Formula, Space group, Case, Functional, Total spin moment ms of the cell [μB], Highest spin magnetic moment among all atomic sites [μB]
Cu2GaAlO4, P2/m, "neutral O interstitial, 32-atom cell", DFT-PBE, 2, 0.420